DFT results

[PBE] Hf3VN4 (C2/m): calculated bandgap = 0.0 eV